Simulation summary

Compound, Space group, System, Method, Remark, Result
tetragonal Zr5Ag, "P4/mmm, tetragonal", "(101) face, 6.1 Å film", v2-sregTM, -, calculated band-gap energy 0.00 eV
monoclinic Zn3S2Te, "Cc, monoclinic", -, r2SCANh, -, calculated largest energy gap near the Fermi level 2.657 eV; calculated ε(lowest unoccupied) − ε(highest occupied) 2.657 eV
trigonal ordered In0.625Ga0.375As, "P3m1, trigonal", "neutral point defect Ga_In (site 3 of 3), 32-atom cell, from the pure elements", SevenNet-l3i5+D3(BJ) (machine-learned potential), -, energy of formation -0.20 eV
hexagonal YZnSn, "P63/mmc, hexagonal", -, HSE06, -, mean density of states in a window of roughly ±0.4 eV centred on EF 0.151 states/eV per atom
triclinic LuWO4Cl, "P-1, triclinic", "neutral point defect Vac_Cl, 42-atom cell", PBEsol, -, average outward breathing displacement of the defect's nearest neighbours 0.134 angstrom; maximum atomic displacement in the host lattice 0.431 angstrom
trigonal RbKPdC2, "P3m1, trigonal", "point defect B_C (site 2 of 2), 1 in 12", HSE06, doubtful, calculated largest energy gap near the Fermi level 1.316 eV; total spin moment ms of the cell 1 μB; maximum site-projected spin moment 0.265 μB
trigonal NbW2MoCo8, "P3m1, trigonal", "neutral point defect Mo_W (next to 12 Co, 1 Nb and 3 W), 36-atom cell, from the pure elements", r2SCAN, -, energy of formation 0.05 eV
tetragonal Fe2ZnAl, "I-4m2, tetragonal", -, HSE06, doubtful: it includes the strain energy of another functional's geometry, formation energy from the elements -0.04 eV atom⁻¹